DFT results

According to r²SCAN+rVV10, PbBiTe3 in #148 has a bulk modulus K of 25 GPa.